DFT results

Within DFT (PBEsol), the (100) facet of MgAg₂SiS₄ (I4̄2m) (13.7 Å film) is found to have an electron affinity of 5.2 eV.